Computed values

Formula & Space group & System & Theory & Remark & Result \\
\hline
Ti$_{3}$Cu$_{2}$TeP$_{6}$O$_{24}$ & R3 & -3% biaxial strain in the (0001) plane & PBE0+D3(BJ) & - & calculated band gap 2.99 eV \\
ZnY$_{4}$N$_{4}$O & P$\bar{4}$3m & - & DFT (PBEsol) & - & hole mass (harmonic mean over directions) 0.785 m_e \\
Zn$_{4}$CdMgO$_{6}$ & P3m1 & +1% uniaxial strain along [1-100] & DFT (PBEsol) & doubtful: the gap is so narrow that the bands may be inverted & electron effective mass 0.14 m_e \\
ZnSn3O4 & P4mm & at 1 GPa & PBE0@PBE & - & calculated smallest direct gap 2.928 eV \\